DFT results

When Cu in dilute solid solution in Ta<sub>2</sub>W<sub>4</sub>Mo<sub>3</sub> intermetallic [I4mm] is calculated with r2SCAN, the solution energy of Cu relative to its pure element is 1.49 eV, the heat of solution of copper at its solubility limit is 1.49 eV, the change in crystal volume on incorporating a single copper impurity is -3.1 Å3 and the solution enthalpy difference (at saturation minus from the element) is 0.00 eV.
We ran r2SCAN on a dilute Cu solute in MoReN [P63mc] and found that its solution energy of Cu relative to its pure element is 1.75 eV, its heat of solution of copper at its solubility limit is 1.75 eV, its change in crystal volume on incorporating a single copper impurity is -1.1 Å3 and its solution enthalpy difference (at saturation minus from the element) is 0.00 eV.
When a dilute Cu solute in TiVB2C [R-3m] is calculated with r2SCAN, the solution energy of Cu relative to its pure element is 1.93 eV, the heat of solution of copper at its solubility limit is 1.93 eV, the change in crystal volume on incorporating a single copper impurity is 8.6 Å3 and the solution enthalpy difference (at saturation minus from the element) is 0.00 eV.
We ran r2SCAN on a dilute Cu solute in TaMnCo2 [Fm-3m] and found that its solution energy of Cu relative to its pure element is 0.39 eV, its heat of solution of copper at its solubility limit is 0.39 eV, its change in crystal volume on incorporating a single copper impurity is -3.7 Å3 and its solution enthalpy difference (at saturation minus from the element) is 0.00 eV.
When Cu in dilute solid solution in WCo<sub>2</sub>Ir intermetallic [Cmcm] is calculated with r2SCAN, the solution energy of Cu relative to its pure element is 0.51 eV, the heat of solution of copper at its solubility limit is 0.51 eV, the change in crystal volume on incorporating a single copper impurity is 1.5 Å3 and the solution enthalpy difference (at saturation minus from the element) is 0.00 eV.
When Cu in dilute solid solution in Ti<sub>4</sub>NbC<sub>4</sub>N [I4/m] is calculated with r2SCAN, the solution energy of Cu relative to its pure element is 2.88 eV, the heat of solution of copper at its solubility limit is 2.88 eV, the change in crystal volume on incorporating a single copper impurity is 8.6 Å3 and the solution enthalpy difference (at saturation minus from the element) is 0.00 eV.
We ran r2SCAN on Cu in dilute solid solution in Ta<sub>2</sub>B<sub>2</sub>C [R-3m] and found that its solution energy of Cu relative to its pure element is 1.72 eV, its heat of solution of copper at its solubility limit is 1.72 eV, its change in crystal volume on incorporating a single copper impurity is 8.0 Å3 and its solution enthalpy difference (at saturation minus from the element) is 0.00 eV.
When a dilute Cu solute in TaMoC [P4/nmm] is calculated with r2SCAN, the solution energy of Cu relative to its pure element is 0.77 eV, the heat of solution of copper at its solubility limit is 0.77 eV, the change in crystal volume on incorporating a single copper impurity is -2.9 Å3 and the solution enthalpy difference (at saturation minus from the element) is 0.00 eV.